DFT results

DFT-HSE06 gives a Si dangling bond (backed by two C and one O) near the interface of SiO2 on 3C-SiC(001) (0.8 Å into the 3C-SiC from interface 2) (remark: one site in one model) a total spin magnetization in charge state -1 of 0.00 μB, a minimum bond length at the Si atom (Si–O bond), charge state -1 of 1.729 Å and an IAO partial charge on Si (charge state -1) of 0.75 e.
DFT-HSE06 gives interstitial O near the interface of SiO2 on Si(110) (0.9 Å into the amorphous SiO2 from interface 2, bonded to 2 Si at charge 0) (remark: one site in one model; the defect moves or rebonds away from this site) a total spin magnetization in charge state 0 of 0.00 μB, a minimum bond length at the O atom (O–Si bond), charge state 0 of 1.620 Å and an IAO partial charge on O (charge state 0) of -0.90 e.